DFT results

matlockite-type BaFCl, shear strain of +1.2% between the [001] and [110] directions; HSE; calculated bandgap energy 6.82 eV
VHf₃Si₂ (space group Cmmm); r²SCAN+rVV10; calculated bandgap energy 0.00 eV
SrOBr (space group C2/m), under 6 GPa; HISS; calculated bandgap energy 5.43 eV
Cu₅Rh (space group P2/m); GGA-PBEsol; calculated bandgap energy 0.00 eV
PdTiGe (space group P6̄2m); optB88-vdW; calculated bandgap energy 0.00 eV
Bi₂ScNaO₆ (space group R3), +3% (0001) biaxial strain; SCAN0; calculated bandgap energy 2.32 eV
Mo₂W₂S₇Se (space group P3m1), +1.5% (0001) biaxial strain; GLLB-SC; calculated bandgap energy 0.61 eV
OsCsF₆ (space group R3̄); r²SCAN0; calculated bandgap energy 5.03 eV
MgBaAsH (space group P3m1); LDA; calculated bandgap energy 1.59 eV
Rb₃ClBr₂ (space group P3̄m1); r²SCAN; calculated bandgap energy 4.97 eV
Sc₂SbO₂ (space group I4/mmm); r²SCAN; calculated bandgap energy 0.00 eV
MgZrPdZn (space group F-43m); LDA; calculated bandgap energy 0.00 eV